First-principles data

Formula	Case	Functional	Calculated direct band gap [eV]
Sb1 Sc1 Se2 Te1	two-dimensional (2D) nanosheet, biaxial strain ε_∥ = +1%	TPSS	0.628